{"compound": "gaseous B(OMe)⁺", "system": "doublet, cation of: methoxoboron", "method": "ωB97X-D3(BJ)", "Hirshfeld charge on B [e]": 0.67, "charge on the MeO ligand from Hirshfeld population analysis [e]": 0.33, "Hirshfeld spin density on B": 0.99, "methoxido ligand spin population from Hirshfeld analysis": 0.01}
{"compound": "zinc blende GaN with Mg on 8.33% of the cation sites and Zr on 8.33% of the cation sites", "system": "stress-free, one quasi-random Ga40Mg4Zr4N48 cell", "method": "LDA", "remark": "not checked against measurements", "energy relative to the wurtzite phase [meV per formula unit]": 16.7}